{"formula": "amorphous form of InGaZnO4", "case": "O atom (bonded to 1 Ga and 2 Zn; 3.46 Å from the defect) at an O vacancy holding one H (charge +1; as H on metal; the missing O was bonded to 1 In, 1 Ga and 1 Zn; nearest metals Zn at 1.9 Å, Ga at 2.0 Å, In at 2.2 Å, Ga at 2.6 Å and Ga at 2.9 Å)", "xc": "DFT (r2SCAN)", "remark": "not checked against measurements; a learned potential made the glass; without the cell's charged background, about 0.2 eV higher per unit of positive charge; with the core hole its sign may differ", "initial-state chemical shift of the O 1s binding energy from its mean in the defect-free film [eV]": -0.14, "change in the atom's initial-state O 1s binding energy on introducing the defect [eV]": 0.06}
{"formula": "amorphous mixed oxide of indium, gallium and zinc in the atomic proportions 1:1:4", "case": "O atom (bonded to 2 In, 1 Ga and 1 Zn; 3.93 Å from the defect) at an O vacancy holding two H (charge 0; as two H on metals; the missing O was bonded to 1 In and 3 Zn; nearest metals Zn at 1.9 Å, Zn at 2.1 Å, Zn at 2.3 Å, In at 2.6 Å and Zn at 3.1 Å)", "xc": "DFT (r2SCAN)", "remark": "not checked against measurements; a learned potential made the glass; with the core hole its sign may differ", "initial-state chemical shift of the O 1s binding energy from its mean in the defect-free film [eV]": 0.02, "change in the atom's initial-state O 1s binding energy on introducing the defect [eV]": -0.03}
{"formula": "amorphous In-Ga-Zn oxide (In:Ga:Zn = 3:2:1)", "case": "O atom (bonded to 2 In, 1 Ga and 1 Zn; 2.43 Å from the defect) at an O vacancy holding one H (charge -1; as H on metal; the missing O was bonded to 2 In and 2 Ga; nearest metals In at 2.0 Å, In at 2.3 Å, Ga at 2.3 Å, Ga at 2.3 Å and In at 2.9 Å)", "xc": "DFT (r2SCAN)", "remark": "not checked against measurements; a learned potential made the glass; it may ionize in a larger cell; metals trap two of the electrons, and in HSE06 such forms are almost never as stable as charge +1; without the cell's charged background, about 0.2 eV higher per unit of positive charge; with the core hole its sign may differ", "initial-state chemical shift of the O 1s binding energy from its mean in the defect-free film [eV]": 0.17, "change in the atom's initial-state O 1s binding energy on introducing the defect [eV]": -0.22}
{"formula": "amorphous In-Ga-Zn oxide (In:Ga:Zn = 2:2:1)", "case": "O atom (bonded to 1 In, 1 Ga and 1 Zn; 3.55 Å from the defect) at interstitial H (charge +1; as a hydroxyl; nearest metals Zn at 2.4 Å, Zn at 2.4 Å, In at 2.7 Å, In at 3.4 Å and Ga at 3.5 Å)", "xc": "DFT (r2SCAN)", "remark": "not checked against measurements; a learned potential made the glass; without the cell's charged background, about 0.2 eV higher per unit of positive charge; with the core hole its sign may differ", "initial-state chemical shift of the O 1s binding energy from its mean in the defect-free film [eV]": 0.15, "change in the atom's initial-state O 1s binding energy on introducing the defect [eV]": 0.17}
{"formula": "amorphous In-Zn oxide (In:Zn = 1:3)", "case": "O atom (bonded to 1 In and 3 Zn; 3.20 Å from the defect) at an O vacancy (charge 0; the missing O was bonded to 2 In and 2 Zn; nearest metals Zn at 1.6 Å, Zn at 1.8 Å, In at 1.9 Å, In at 2.8 Å and Zn at 2.9 Å)", "xc": "DFT (r2SCAN)", "remark": "not checked against measurements; a learned potential made the glass; with the core hole its sign may differ", "initial-state chemical shift of the O 1s binding energy from its mean in the defect-free film [eV]": 0.24, "change in the atom's initial-state O 1s binding energy on introducing the defect [eV]": 0.13}
{"formula": "amorphous mixed oxide of indium, gallium and zinc in the atomic proportions 4:2:3", "case": "O atom (bonded to 3 In; 2.61 Å from the defect) at an O vacancy holding two H (charge 0; as two H on metals; the missing O was bonded to 4 In; nearest metals In at 2.1 Å, In at 2.2 Å, In at 2.6 Å, In at 2.6 Å and In at 3.3 Å)", "xc": "DFT (r2SCAN)", "remark": "not checked against measurements; a learned potential made the glass; with the core hole its sign may differ", "initial-state chemical shift of the O 1s binding energy from its mean in the defect-free film [eV]": -0.35, "change in the atom's initial-state O 1s binding energy on introducing the defect [eV]": 0.32}
{"formula": "amorphous mixed oxide of indium, gallium and zinc in the atomic proportions 5:1:3", "case": "O atom (bonded to 1 Ga and 2 Zn; 3.34 Å from the defect) at an O vacancy (charge +2; the missing O was bonded to 1 In, 1 Ga and 2 Zn; nearest metals Zn at 2.0 Å, Zn at 2.3 Å, In at 2.6 Å, Ga at 2.9 Å and Ga at 3.2 Å)", "xc": "DFT (r2SCAN)", "remark": "not checked against measurements; a learned potential made the glass; includes a lasting rearrangement of the glass; without the cell's charged background, about 0.2 eV higher per unit of positive charge; with the core hole its sign may differ", "initial-state chemical shift of the O 1s binding energy from its mean in the defect-free film [eV]": -0.26, "change in the atom's initial-state O 1s binding energy on introducing the defect [eV]": -0.06}
{"formula": "amorphous mixed oxide of indium, gallium and zinc in the atomic proportions 10:1:1", "case": "O atom (bonded to 3 In; 3.19 Å from the defect) at interstitial H (charge -1; as a hydroxyl; nearest metals Zn at 2.5 Å, In at 2.6 Å, In at 2.7 Å, In at 3.4 Å and In at 3.6 Å)", "xc": "DFT (r2SCAN)", "remark": "not checked against measurements; a learned potential made the glass; it may ionize in a larger cell; metals trap two of the electrons, and in HSE06 such forms are almost never as stable as charge +1; includes a lasting rearrangement of the glass; without the cell's charged background, about 0.2 eV higher per unit of positive charge; with the core hole its sign may differ", "initial-state chemical shift of the O 1s binding energy from its mean in the defect-free film [eV]": -0.06, "change in the atom's initial-state O 1s binding energy on introducing the defect [eV]": -0.04}
{"formula": "amorphous mixed oxide of indium, gallium and zinc in the atomic proportions 1:1:2", "case": "O atom (neighbours Ga at 1.85 Å (which has 4 O), Zn at 1.98 Å (3 O), Zn at 2.01 Å (4 O), Zn at 2.29 Å (4 O); 2.66 Å from the defect) at an O vacancy holding one H (charge -1; as H on metal; the missing O was bonded to 1 In and 2 Zn; nearest metals Zn at 1.6 Å, Zn at 1.9 Å, In at 2.0 Å, Zn at 3.0 Å and Zn at 3.1 Å)", "xc": "DFT (r2SCAN)", "remark": "not checked against measurements; a learned potential made the glass; it may ionize in a larger cell; metals trap two of the electrons, and in HSE06 such forms are almost never as stable as charge +1; without the cell's charged background, about 0.2 eV higher per unit of positive charge; with the core hole its sign may differ", "initial-state chemical shift of the O 1s binding energy from its mean in the defect-free film [eV]": -0.09, "change in the atom's initial-state O 1s binding energy on introducing the defect [eV]": -0.53}
{"formula": "amorphous Ga-Zn oxide (Ga:Zn = 5:1)", "case": "O atom (neighbours Ga at 1.82 Å (which has 5 O), Ga at 1.83 Å (5 O), Zn at 1.97 Å (4 O); 2.44 Å from the defect) at an O vacancy holding two H (charge 0; as two H on metals; the missing O was bonded to 2 Ga and 2 Zn; nearest metals Zn at 1.8 Å, Ga at 2.0 Å, Ga at 2.1 Å, Zn at 2.3 Å and Ga at 3.3 Å)", "xc": "DFT (r2SCAN)", "remark": "not checked against measurements; a learned potential made the glass; with the core hole its sign may differ", "initial-state chemical shift of the O 1s binding energy from its mean in the defect-free film [eV]": -0.49, "change in the atom's initial-state O 1s binding energy on introducing the defect [eV]": -0.58}
{"formula": "amorphous mixed oxide of indium, gallium and zinc in the atomic proportions 4:1:1", "case": "O atom (bonded to 3 In; 3.63 Å from the defect) at an O vacancy (charge 0; the missing O was bonded to 4 In; nearest metals In at 1.7 Å, In at 1.9 Å, In at 2.4 Å, In at 2.7 Å and In at 3.5 Å)", "xc": "DFT (r2SCAN)", "remark": "not checked against measurements; a learned potential made the glass; with the core hole its sign may differ", "initial-state chemical shift of the O 1s binding energy from its mean in the defect-free film [eV]": 0.52, "change in the atom's initial-state O 1s binding energy on introducing the defect [eV]": 0.29}
{"formula": "amorphous mixed oxide of indium, gallium and zinc in the atomic proportions 2:1:1", "case": "O atom (neighbours Zn at 1.94 Å (which has 3 O), Zn at 1.96 Å (4 O), In at 2.16 Å (3 O), In at 2.17 Å (5 O); 2.89 Å from the defect) at an O vacancy holding one H (charge -1; as H on metal; the missing O was bonded to 3 In and 1 Zn; nearest metals Zn at 1.8 Å, In at 2.2 Å, In at 2.7 Å, In at 2.8 Å and In at 3.4 Å)", "xc": "DFT (r2SCAN)", "remark": "not checked against measurements; a learned potential made the glass; it may ionize in a larger cell; metals trap two of the electrons, and in HSE06 such forms are almost never as stable as charge +1; without the cell's charged background, about 0.2 eV higher per unit of positive charge; with the core hole its sign may differ", "initial-state chemical shift of the O 1s binding energy from its mean in the defect-free film [eV]": 0.66, "change in the atom's initial-state O 1s binding energy on introducing the defect [eV]": 1.15}